compound & space group & case & theory & remark & result \\
\hline
Si2CGe & P3m1 & Ga substituting for Si (3-fold site), 1 in 18 & MACE-MPA-0 (machine-learned potential) & doubtful: it relaxed to a cell whose proportions differ from the given one's by over 8% & substitution energy -0.19 eV \\
(100) Cd1 Pb1 Se2 surface & Pmn2_1, No. 31 & 4.0 Å film & PBEsol & - & surface energy 0.24 J/m2 \\
CuZnO2 & Pmma & (110) surface, 7.9 Å film & PBEsol+D3(BJ) & doubtful: it includes the strain energy of another functional's geometry & surface energy 1.09 J/m2 \\
Ga2 Na2 Se3 & C2/m, No. 12 & Cl at the Se position (site 1 of 2), 1 in 12 & PBE+D3 & doubtful: it includes the strain energy of another functional's geometry & substitution energy 0.40 eV \\
Bi2Sb2S3Te3 & - & Br substituting for S (next to 3 Sb) in a sheet, 1 in 6 & PBEsol & - & vacuum work function 4.48 eV \\
Ga1 N6 Sc4 Y1 & P2/m, No. 10 & - & MACE-MPA-0 (machine-learned potential) & - & K_0 174 GPa \\
I2 Zn1 & - & 2D form & r2SCAN & - & unit-cell parameter a 4.176 angstrom; thickness between the outermost atoms 3.203 angstrom \\
beta-Ge3N4 & P63/m & - & PBE0@PBE & - & theoretical bandgap energy 4.17 eV \\
Hf1 Mg1 O5 Zr1 & Amm2, No. 38 & - & PBEsol & - & mass density 5.872 g/cc; avg. NN distance r_NN 2.016 angstrom; unit-cell parameter a 10.39 angstrom; lattice constant b 3.949 angstrom; c lattice constant 10.31 angstrom; mean Zr–neighbor distance (6 nearest neighbors) 2.100 angstrom \\
Al2 Ba1 La1 Si2 & P6/mmm, No. 191 & - & PBEsol & - & D(E) averaged from about 0.4 eV below to about 0.4 eV above E_F 0.534 states/eV per atom \\
(11-20) NiAs-type NiTe surface & - & 4.0 Å film & PBEsol & - & theoretical bandgap energy 0.00 eV \\
C3 Ge3 Si4 Sn2 & Cm, No. 8 & - & r2SCAN+D3(BJ) & - & D(E) averaged from about 0.4 eV below to about 0.4 eV above E_F 0.137 states/eV per atom \\